[DFT (r2SCAN)] amorphous 2:1:2 indium-gallium-zinc oxide, O atom (bonded to 2 In and 1 Ga; 3.56 Å from the defect) at an O vacancy (charge +2; the missing O was bonded to 2 In, 1 Ga and 1 Zn; nearest metals Ga at 2.1 Å, Zn at 2.4 Å, In at 2.4 Å, In at 2.6 Å and Ga at 3.2 Å) (remark: not checked against measurements; a learned potential made the glass; without the cell's charged background, about 0.2 eV higher per unit of positive charge; with the core hole its sign may differ): initial-state O 1s core-level binding energy shift relative to the O average in the defect-free film = 0.47 eV, initial-state chemical shift of the O 1s XPS binding energy from the same atom's defect-free value = -0.03 eV
[HSE06 on r2SCAN+rVV10 geometries] layered hexagonal GaN alloyed with Gd (8.33% of the cation sublattice), flat layers imposed, epitaxially strained to the (0001) plane of the wurtzite phase at -2% biaxial strain, single Ga₄₄Gd₄N₄₈ SQS (remark: this method missed its lab check; 4f levels left out): calculated bandgap (counting any defect levels) = 2.9 eV
[DD-r2SCAN] IGZO in P2/m, no. 10, V_O–V_O pair, cation-ordered structure, lowest-energy configuration for each charge state (remark: not checked against measurements): relaxation volume for q = +2, E_F at the VBM = 5.9 Å3, relaxation volume ΔV_rel of the +2 charge state, Fermi energy at the conduction band edge = 13.3 Å3, ∂E^f/∂ε_biax, (001) plane, tensile ε > 0, q = +2, E_F = VBM = 195 meV/%, strain derivative of the defect formation energy under uniaxial tension along [100], charge state +2, Fermi level at the VBM = -51 meV/%
[ωB97M-V//ωB97X-D3(BJ)] the gas-phase dissociative electron attachment e⁻ + MoF4Cl → MoF3Cl⁻ + F (remark: not checked against measurements): thermodynamic energy threshold E_thr at 0 K = 1.28 eV